Calculated properties

At the optB88-vdW level, intermetallic PtRh₅ in P6̄2m shows a DOS within ~0.2 eV of E_F of 1.827 states/eV per atom.
At the HISS level, intermetallic MnCo₃Ga₄ in P4/mmm (uniaxial strain ε = +2% along [001]) shows a DOS within ~0.2 eV of E_F of 0.180 states/eV per atom, a degree of spin polarisation around E_F of 1.51 %, a largest on-site spin moment of 4.380 Bohr magnetons, a strain energy of 5.799 meV atom⁻¹ and a uniaxial stress (tension positive) of 0.459 GPa.
According to r2SCAN meta-GGA, intermetallic Ca₂Ga₃Zn in Cm has a DOS within ~0.2 eV of E_F of 0.303 states/eV per atom, a Drude plasma energy ħω_p averaged over directions of 3.838 eV and a mean ρ_0 × λ over crystal directions of 21.44 10⁻¹⁶ Ω m².
At the r²SCAN+rVV10 level, HfTi₂N₂ (hafnium titanium nitride) in Immm shows a DOS within ~0.2 eV of E_F of 0.393 states/eV per atom.
At the WC level, LaInC in P4/nmm (remark: doubtful) shows a DOS within ~0.2 eV of E_F of 0.594 states/eV per atom.
At the BEEF-vdW level, Hf3TiCN3 in P4mm shows a DOS within ~0.2 eV of E_F of 0.326 states/eV per atom.
At the r2SCAN meta-GGA level, intermetallic Mg₄Pt₃AuGa₂ in C2 ((001) biaxial strain, ε = +2%) shows a DOS within ~0.2 eV of E_F of 0.291 states/eV per atom, a strain energy of 7.209 meV atom⁻¹ and an average in-plane stress (tensile positive) of 3.220 GPa.
At the r2SCAN meta-GGA level, Ti4AuC2S in P-6m2 shows a DOS within ~0.2 eV of E_F of 0.596 states/eV per atom.
According to DFT (PBEsol), intermetallic FeIr₄ in R3̄m has a DOS within ~0.2 eV of E_F of 1.010 states/eV per atom, a degree of spin polarisation around E_F of -3.60 %, a G_VRH of 206.5 GPa, an isotropic Young's modulus in the Voigt–Reuss–Hill (VRH) scheme of 513.3 GPa, an elastic modulus C11 of 656.7 GPa and an elastic modulus C12 of 197.3 GPa.
At the DFT-LDA level, intermetallic NbRh₂Al₃ in P4/mmm shows a DOS within ~0.2 eV of E_F of 0.376 states/eV per atom, a G_VRH of 95.19 GPa, an isotropic Young's modulus in the Voigt–Reuss–Hill (VRH) scheme of 245.8 GPa, an elastic modulus C11 of 323.6 GPa, an elastic modulus C12 of 134.5 GPa and an elastic modulus C13 of 148.2 GPa.
At the rSCAN level, intermetallic VAl in Pmma shows a DOS within ~0.2 eV of E_F of 0.831 states/eV per atom and a Fermi-surface average of v_F of 2.469 10⁵ m/s.
At the GW (G0W0 from PBE) level, Hf3SiC in Pm-3m shows a DOS within ~0.2 eV of E_F of 0.740 states/eV per atom.
At the r2SCAN meta-GGA level, intermetallic MoCuAl in Fmmm (lattice fixed to that of RuCuAl) shows a DOS within ~0.2 eV of E_F of 0.441 states/eV per atom, a Drude plasma energy ħω_p averaged over directions of 4.018 eV and a mean ρ_0 × λ over crystal directions of 14.85 10⁻¹⁶ Ω m².
At the vdW-DF2 level, VMoSe3Te in P3m1 (on the lattice of TaMoSe3Te) shows a DOS within ~0.2 eV of E_F of 0.243 states/eV per atom, a degree of spin polarisation around E_F of 27.21 % and a largest on-site spin moment of 1.143 Bohr magnetons.
At the r2SCAN meta-GGA level, ordered Sr₀.₅Ca₀.₅Ir₂Ge₂ in Cmmm (under biaxial strain of +1.5% in the (001) plane, other dimensions fixed) shows a DOS within ~0.2 eV of E_F of 0.252 states/eV per atom, a strain energy of 6.920 meV atom⁻¹ and an average in-plane stress (tensile positive) of 3.815 GPa.
At the N12 level, intermetallic ScPd₂AgGa₂ in P3̄m1 shows a DOS within ~0.2 eV of E_F of 0.458 states/eV per atom.